DFT (r2SCAN) run on RbBa2Hf2TaO9 in Cmcm, No. 63 finished: mass density = 7.79 g/cm³, decomposition energy (negative if stable) = 40 meV per atom, E_coh = 6.77 eV/atom
DFT (r2SCAN) run on RuPt in P4/mmm finished: mass density = 17.08 g/cm³, decomposition energy (negative if stable) = 11 meV per atom, E_coh = 6.01 eV/atom, total density of states (TDOS) at EF = 0.89 per eV per atom